Simulation summary

compound, case, method, remark, result
gas-phase EI fragmentation pathway GeCl3I + e⁻ → GeCl3 + I⁺ + 2e⁻, -, CCSD(T)//ωB97X-D3(BJ), not checked against measurements, 0 K thermochemical threshold energy 12.79 eV
prereaction adduct in the vapor-phase silylation AlH(CH3)2 + Si2Cl6 → Al(SiCl3)(CH3)2 + SiHCl3, spin-zero state, ωB97M-V//ωB97X-D3(BJ), not checked against measurements, enthalpy change from the free reactants at 298 K -28.2 kJ/mol
zinc-blende BN, "C_B center, charge -1, atom: N with 1 C at 1.48 Å and 3 B at 1.54 Å, 1.5 Å from the defect", r2SCAN meta-GGA, -, ground-state q_Bader(N) -1.84 e; change in N Bader charge relative to the perfect crystal 0.35 e
gas-phase reaction MoF5(OH)⁻ → MoF5⁻ + OH, -, ωB97M-V//ωB97X-D3(BJ), not checked against measurements, 0 K dissociation energy 3.19 eV
rutile GeO2, "Na_i center, most stable configuration on the diffusion path", r2SCAN meta-GGA, not checked against measurements, "relaxation volume (charge state +1, electron reservoir at the VBM) 13.2 Å^3; relaxation volume in charge state +1 with the Fermi level at the conduction band minimum 21.4 Å^3"
tetragonal P42/nmc HfO2 with Er substituting 6.25% of the cation sites and charge-compensating vacancies on 1.56% of the O sites, "polar-phase (111) in-plane lattice, ε_∥ = 0%, this phase in its lowest-energy epitaxial orientation, single quasirandom Hf30Er2O63 supercell", HSE06 on r2SCAN+rVV10 geometries, "not checked against measurements; the tetragonal cell is distorted, and is tetragonal only on average; 4f levels left out", computed E_g (counting any defect levels) 6.15 eV
InGaZnO4 quenched into the amorphous state at 3 K ps⁻¹, "O atom (bonded to 1 In, 1 Ga and 2 Zn; to 1 Ga and 2 Zn without the defect; 3.94 Å from the defect) at an O vacancy (charge 0; the missing O was bonded to 3 Ga; nearest metals Ga at 1.7 Å, Ga at 1.9 Å, Ga at 2.4 Å, Ga at 2.8 Å and Zn at 3.3 Å)", r2SCAN meta-GGA, not checked against measurements; a learned potential made the glass; with the core hole its sign may differ, "O 1s binding energy shift in the initial-state approximation, relative to the O mean in the pristine film -0.41 eV; change in the atom's initial-state O 1s binding energy on introducing the defect -0.14 eV"
the reaction cyclo[C(C(C)(CH2))CCC(CH3)(O)CHCH]* → cyclo[C(C(C)(CH))CCC(CH3)(O)CHCH]* + H* on Ru(10-11), -, rev-vdW-DF2, this method missed its lab check, reaction barrier measured from the adsorbed reactant 0.75 eV
interstitial Na in amorphous TiSi2O6, "q = +1, mean over supercells", RPA on r2SCAN's orbitals, not checked against measurements; a learned potential made the glass; from 1 of 2 cells, "correction to the r2SCAN migration barrier, 10 Å from the minimum-energy site -0.10 eV"
interstitial H near the interface of amorphous ZrO2 on amorphous Al2O3, "0.6 Å into the amorphous Al2O3 from interface 1, bonded to 1 O at charge +1, bonded to 2 Zr at charge -1", r2SCAN meta-GGA, one site in one model; the same calculation in HSE06 missed its lab check, thermodynamic transition level ε(+1/-1) relative to the valence band maximum of amorphous ZrO2 2.97 eV
"imidazole adsorbed on hydroxylated monoclinic HfO2(-111), with 2.3 terminal OH and 2.3 bridging OH per nm²", "adsorbed as the whole molecule, 0.76 per square nanometre", rev-vdW-DF2//r2SCAN+rVV10, not checked against measurements, binding energy to the surface (negative if bound) -1.46 eV
InGaZnO4 (R3m) with Hf on 11.1% of the Zn sites (1.4×10²¹ cm⁻³), "crystal with Ga and Zn in separate layers, periodic array of neutral dopants, at the undoped r2SCAN lattice, no spin-orbit coupling", HSE06 on r2SCAN geometries, not checked against measurements, Fermi energy above the conduction band edge for jellium doping of the pure host to the same electron density 2.001 eV
gas-phase dissociation InEtCl2 → InCl2 + C2H5, -, r2SCAN-D4//ωB97X-D3(BJ), not checked against measurements, bond dissociation energy (BDE) at 0 K 2.20 eV
Si–O cleavage reaction Si(CH3)(OH)2–OSiH3 + HF2⁻ + NH4⁺ in water (cluster model of low-κ OSG), "associative mechanism, 3 additional explicit waters, preformed etchant complex at 1 mol/L", r2SCAN-D4/SMD//B3LYP-D4, this method missed its lab check, "free energy of activation ΔG_act (25 °C, max. rise from reactants or any prior minimum) 60.7 kJ/mol; base-10 logarithm of the per-bond Eyring rate in s⁻¹ at 25 °C and a pre-associated etchant concentration of 1 mol L⁻¹ 2.2"
in-layer Mo interstitial defect in free-standing ML 2H-MoTe2, -, rev-vdW-DF2, not checked against measurements, "formation energy for charge state q = 0, with μ_Mo from body-centered cubic Mo 2.18 eV; energy of formation when neutral, molybdenum-rich environment 2.18 eV; energy of formation when neutral, tellurium-rich environment 2.71 eV"
gas-phase dissociative electron attachment e⁻ + Se(OH)(OEt) → Se(OEt)⁻ + OH, -, PBE0-D3(BJ)//ωB97X-D3(BJ), not checked against measurements, 0 K thermochemical threshold energy 1.03 eV
clean β-Ga2O3(010), "reaction Ga(CF3COO)2* + CF3COOH(g) → Ga(CF3COO)3* + H* (on O) at a top Ga atom (originally bonded to 3 O), in-plane supercell area: 1.37 nm2", RPBE//r2SCAN+rVV10, "not checked against measurements; a state may be metastable; crowded by its periodic images; the surface is metastable, as it has a lower form", reaction energy of the ligand's uptake -1.12 eV
surface reaction N2* → 2 N* over the Si-terminated (111) plane of NiSi2, -, RPBE//rev-vdW-DF2, not checked against measurements, reaction energy for separately adsorbed reactants and products 1.70 eV
orthorhombic Hf0.5Zr0.5O2(100) on amorphous SiO2, Hf atom (bonded to 6 O at 1.93 to 2.31 Å; 2.0 Å from the defect's centre; 1.4 Å into the orthorhombic Hf0.5Zr0.5O2 from the interface) at an O vacancy (charge 0; 1.8 Å into the orthorhombic Hf0.5Zr0.5O2 from the interface) in a stack, HSE06 ΔSCF, atoms' shifts narrowly missed their lab check; one small model of the interface; the alloy is an ordered stand-in; the frozen core made Hf's shifts 21% too large in test molecules, core-level Hf 4f binding-energy shift (relative to the mean line inside the orthorhombic Hf0.5Zr0.5O2 without the defect) -0.69 eV
the gas-phase reaction MoH2Cp2 + SiF(OSiH3)3 → MoHCp2F + SiH(OSiH3)3, second reactant: a molecular model of a fluoride; surface modeled: silica, PW6B95-D3(BJ)//ωB97X-D3(BJ), not checked against measurements, enthalpy change from reactants to products at 298 K 135.3 kJ/mol
aqueous [Zn(NH2OH)(H2O)5]²⁺ ion, "octahedral, singlet, ligand bound by 1 amine N, protonated at O on N; ligand, in any protonation state: hydroxylamine", B3LYP-D4/C-PCM with no outer waters, a structure keeps a stray imaginary mode, zinc–amine nitrogen bond length 2.136 Å; shortest Zn–OH2 bond length 2.132 Å; max. zinc–water bond length r(Zn–O_w) 2.154 Å
F on O's site in amorphous In-Ga-Zn oxide (In:Ga:Zn = 10:1:1), "at an O site originally bonded to In at 2.15 Å, In at 2.15 Å, In at 2.21 Å, In at 2.21 Å", r2SCAN meta-GGA, a learned potential made the glass; not checked against measurements; one site in one model, "V_O filling energy per ½F2 (charge 0 vacant, +1 occupied, ε_F at the CBM, negative if energy is released) -5.06 eV; V_O filling energy per ½F2 (charge +2 vacant, +1 occupied, ε_F at the CBM, negative if energy is released) -4.96 eV"
"layered hexagonal AlN doped with 16.7 cat% La, held flat", "epitaxially strained to the (0001) plane of the wurtzite phase at +2% biaxial strain, single Al40La8N48 SQS", HSE06 on r2SCAN+rVV10 geometries, not checked against measurements, total energy difference with respect to the wurtzite-phase film 344.9 meV per formula unit
one Ar atom on free-standing monolayer 1H-MoS2 with one Mo vacancy, in the van der Waals well, HSE06-D3(BJ) on r2SCAN+rVV10 geometries, -, computed Γ–Γ electronic gap with 80 membrane atoms per supercell 0.90 eV